Calculated properties

Calculations on the reaction 1/2 [IrCl3]2(g) + 3/2 SiH4(g) → Ir(s) + 3/2 SiCl2(g) + 3 H2(g) with ωB97M(2) with measured sublimation enthalpies (remark: the same calculation in ωB97M-V missed its lab check) yield a reaction enthalpy ΔH at T = 298 K of -1.97 eV.
Calculations on the reaction Ru(CH2CHCHCH2)(PhEt)(g) + 12 HCOOH(g) → Ru(s) + 24 CO(g) + 20 H2(g) (PhEt: ethylbenzene) with ωB97M(2) with measured sublimation enthalpies (remark: the same calculation in ωB97M-V missed its lab check) yield a reaction enthalpy ΔH at T = 298 K of 18.29 eV.
Calculations on the reaction MoCl4(g) + N2H4(g) → Mo(s) + N2(g) + 4 HCl(g) with ωB97M-V with measured sublimation enthalpies (remark: this method missed its lab check) yield a reaction enthalpy ΔH at T = 298 K of -1.34 eV.
With ωB97M(2) with measured sublimation enthalpies, we obtain for the reaction Rh(cod)Cp(g) + 13 (CH3)2NNH2(g) → Rh(s) + 13 CH3NCH2(g) + 13 HCN(g) + 43/2 H2(g) (cod: 1,5-cyclooctadiene) (remark: the same calculation in ωB97M-V missed its lab check) a reaction enthalpy ΔH at T = 298 K of 16.98 eV.